Calculated properties

Q: What does DFT-PBEsol give for a neutral O vacancy defect (next to 1 Ir and 2 Ru) in orthorhombic WRu2IrO8 (Cmmm) (cell size N_atoms = 24)?
A: The mean outward relaxation of the nearest neighbours around the defect is -0.313 Å and the greatest distance moved by any host atom is 0.493 Å.

Task: estimate the DFT-r2SCAN result for a neutral Si-on-Zr antisite defect in rhombohedral ZrSiC2 (R3m) (cell size N_atoms = 28).
Answer: mean outward relaxation of the nearest neighbours around the defect -0.199 Å and greatest distance moved by any host atom 0.248 Å

Task: estimate the DFT-PBEsol result for a neutral Ti vacancy defect (site 1 of 2) in rhombohedral ordered Ba0.5Sr0.5TiO3 (R3m) (cell size N_atoms = 30).
Answer: mean outward relaxation of the nearest neighbours around the defect 0.165 Å and greatest distance moved by any host atom 0.358 Å

Task: estimate the DFT-r2SCAN result for a neutral Ru-on-Sb antisite in marcasite-type RuSb2 (Pnnm) (24-atom cell).
Answer: mean outward relaxation of the nearest neighbours around the defect -0.135 Å and greatest distance moved by any host atom 0.223 Å

Task: estimate the DFT-r2SCAN result for a neutral Al vacancy (site 2 of 2) in ScAlN2 (C2/m) (24-atom cell).
Answer: mean outward relaxation of the nearest neighbours around the defect 0.154 Å and greatest distance moved by any host atom 0.182 Å

Q: What does r2SCAN+rVV10 give for a neutral Te-on-Sb antisite defect (site 2 of 2) in trigonal GeGa2Sb2Te7 (P3m1) (cell size N_atoms = 36)?
A: The mean outward relaxation of the nearest neighbours around the defect is 0.012 Å and the greatest distance moved by any host atom is 0.074 Å.

Task: estimate the DFT-r2SCAN result for a neutral O vacancy defect (next to 2 Nb) in tetragonal Sr2NbTiO6 (P4/mmm) (cell size N_atoms = 30).
Answer: mean outward relaxation of the nearest neighbours around the defect -0.096 Å and greatest distance moved by any host atom 0.137 Å

Task: estimate the DFT-PBE result for a neutral Ga-on-Sb antisite defect (site 5 of 5) in monoclinic ordered In0.2Ga0.8Sb (Cm) (cell size N_atoms = 30).
Answer: mean outward relaxation of the nearest neighbours around the defect -0.189 Å and greatest distance moved by any host atom 0.240 Å

Task: estimate the DFT-PBEsol result for a neutral N vacancy in TiN (Immm) (under +1% of biaxial strain in the (110) plane, 32-atom cell).
Answer: mean outward relaxation of the nearest neighbours around the defect 0.098 Å and greatest distance moved by any host atom 0.105 Å

Task: estimate the PBE+D3(BJ) result for a neutral Te vacancy defect in trigonal ordered AlTe0.25Se0.5S0.25 (P3m1) (cell size N_atoms = 32).
Answer: mean outward relaxation of the nearest neighbours around the defect -0.354 Å and greatest distance moved by any host atom 0.385 Å

Task: estimate the DFT-PBEsol result for a neutral Sb-on-Ca antisite defect (site 1 of 2) in rhombohedral ordered CaInSb0.25As0.75 (R3m) (cell size N_atoms = 24).
Answer: mean outward relaxation of the nearest neighbours around the defect 0.013 Å and greatest distance moved by any host atom 0.235 Å

Q: What does DFT-r2SCAN give for a neutral Pt vacancy defect in pyrite-type PtSb2 (cell size N_atoms = 24)?
A: The mean outward relaxation of the nearest neighbours around the defect is -0.090 Å and the greatest distance moved by any host atom is 0.121 Å.

Task: estimate the DFT-PBE result for a neutral F vacancy defect (site 3 of 4) in tetragonal CsP4F13 (I-4) (cell size N_atoms = 36).
Answer: mean outward relaxation of the nearest neighbours around the defect -0.003 Å and greatest distance moved by any host atom 0.367 Å

Q: What does DFT-r2SCAN give for a neutral Pd-on-Hf antisite defect in tetragonal Hf2Pd (I4/mmm) (cell size N_atoms = 27)?
A: The mean outward relaxation of the nearest neighbours around the defect is 0.019 Å and the greatest distance moved by any host atom is 0.115 Å.

Q: What does DFT-PBE give for a neutral As vacancy (site 1 of 4) in Ga3PAs2 (P3m1) (36-atom cell)?
A: The mean outward relaxation of the nearest neighbours around the defect is -0.243 Å and the greatest distance moved by any host atom is 0.383 Å.

Q: What does DFT-PBE give for a neutral Rb vacancy defect (site 2 of 2) in rhombohedral Rb2Sn2O3 (R-3m) (cell size N_atoms = 28)?
A: The mean outward relaxation of the nearest neighbours around the defect is 0.183 Å and the greatest distance moved by any host atom is 0.190 Å.

Task: estimate the DFT-PBEsol result for a neutral La vacancy in LaH2F (P6/mmm) (32-atom cell).
Answer: mean outward relaxation of the nearest neighbours around the defect 0.061 Å and greatest distance moved by any host atom 0.170 Å

Q: What does DFT-PBEsol give for a neutral Mn vacancy defect in orthorhombic MnP (Pnma) (cell size N_atoms = 32)?
A: The mean outward relaxation of the nearest neighbours around the defect is -0.061 Å and the greatest distance moved by any host atom is 0.121 Å.

Q: What does DFT-r2SCAN give for a neutral N-on-Al antisite defect (site 3 of 3) in monoclinic InGa2Al3N6 (Pm) (cell size N_atoms = 24)?
A: The mean outward relaxation of the nearest neighbours around the defect is 0.121 Å and the greatest distance moved by any host atom is 0.256 Å.

Q: What does DFT-r2SCAN give for a neutral Si-on-Ge antisite (site 6 of 6) in SnSi5Ge6 (Pm) (24-atom cell)?
A: The mean outward relaxation of the nearest neighbours around the defect is -0.029 Å and the greatest distance moved by any host atom is 0.032 Å.

Task: estimate the DFT-PBE result for a neutral Sr vacancy defect in rhombohedral ordered Sr0.5Ca0.5Br2 (R-3m) (cell size N_atoms = 24).
Answer: mean outward relaxation of the nearest neighbours around the defect 0.109 Å and greatest distance moved by any host atom 0.130 Å

Q: What does PBE+D3(BJ) give for a neutral Sb vacancy defect in rhombohedral Sb2Te3 (R-3m) (35-atom supercell at -1% (0001) epitaxial strain)?
A: The mean outward relaxation of the nearest neighbours around the defect is -0.103 Å and the greatest distance moved by any host atom is 0.153 Å.

Task: estimate the DFT-PBE result for a neutral In-on-Ga antisite defect in tetragonal ordered In0.5Ga0.5YN2 (P-42m) (cell size N_atoms = 32).
Answer: mean outward relaxation of the nearest neighbours around the defect 0.174 Å and greatest distance moved by any host atom 0.175 Å

Q: What does DFT (LDA) give for a neutral Sr-on-Bi antisite defect in cubic Sr4Bi3 (I-43d) (cell size N_atoms = 28)?
A: The mean outward relaxation of the nearest neighbours around the defect is 0.349 Å and the greatest distance moved by any host atom is 0.376 Å.